Computed values

Within PBEsol, VCu3 [I4/mmm] is found to have an atomic volume of 11.8 Å^3/atom.